Computed values

Q: What does rev-vdW-DF2//r2SCAN+rVV10 give for the reaction SiH(NMe2)3 → Si(NMe2)3* + H* (SiH(NMe2)3 = tris(dimethylamino)silane) on bare ruthenium(0001) (cell footprint 1.01 nm²) (remark: not checked against measurements)?
A: The final-state energy with products adsorbed, relative to reactants at infinite separation is -3.20 eV.

Q: What does RPBE//rev-vdW-DF2 give for the surface reaction MoO₂I₂(ads) + AlH₃(ads) → AlH₃I(ads) + MoO₂I(ads) on Mo(110) (remark: this method puts whole depositions too far uphill; a bond is so stretched that an adsorbate may be little more than its pieces)?
A: The energy change of the surface reaction, each species adsorbed on its own is 0.35 eV.